{"formula": "silicon", "case": "substitutional Cd dopant, charge 0, spin 1, about C3v symmetry, nucleus: Si with 3 Si at 2.31 to 2.34 Å and 1 Cd at 2.57 Å, with the most spin, mean of 3 alike", "xc": "r2SCAN on HSE06 geometries", "remark": "the ground state is unsure", "Voronoi spin population of the atom [electrons]": 0.253}
{"formula": "3C-SiC", "sg": "F-43m", "case": "interstitial Si, 3C polytype, charge +1, spin 1/2, about Cs symmetry, nucleus: Si with 4 C at 1.80 to 1.93 Å and 1 Si at 2.32 Å, 2.32 Å from the atom with the most spin", "xc": "HSE06 hybrid DFT", "remark": "this charge is never the stable one; the state is in doubt", "Voronoi spin population of the atom [electrons]": 0.025, "s-orbital spin population in the atom's PAW sphere [electrons]": 0.004, "integrated p spin density inside the atomic PAW sphere [electrons]": -0.002, "d contribution to the site's PAW-sphere spin magnetisation [electrons]": 0.011}